α-PbO2-type magnesium hydride | r2SCAN meta-GGA | formation energy -0.26 eV per atom [observed: MgH2 (P42/mnm): formation enthalpy = -75 kJ/mol (298 K)]
KNiPd4As3 [No. 63] | r2SCAN meta-GGA | formation energy -0.45 eV per atom